r²SCAN+rVV10 predicts that MgPt7Si2 (I4/mmm) has a cell volume per atom of 15.2 A^3/atom.

derived from a search for surface states (r²SCAN+rVV10) gives MgHgZn2S4 (I-42m) (remark: may differ on a face or cut of like energy) a bulk bandgap retention at the surface with a semilocal functional of 92 %.

a hydrogen-like model (on r²SCAN's band mass) predicts that interstitial H in zinc-blende CdSe (remark: a hydrogen-like estimate) has a donor ionization energy of 0.01 eV and an ionization energy of the deepest defect level, measured from the nearer band edge of 0.01 eV.

r²SCAN+rVV10 predicts that La$_{16}$Pd$_{15}$GeSb$_{32}$ (I$\bar{4}$2m, tetragonal) has a magnetic moment of 0.00 Bohr magnetons per atom.